DFT results

MoSi2 (I4/mmm), Mn migration by the interstitial mechanism / r²SCAN / Bader charge of Mn in the lowest-energy configuration -1.17 e / Mn magnetic moment in the lowest-energy configuration 1.89 Bohr magnetons / ground-state relaxation volume 20.4 Å³ / d_min(Mn-Si) in the lowest-energy configuration 2.10 Å / d_min(Mn-Mo) in the lowest-energy configuration 2.49 Å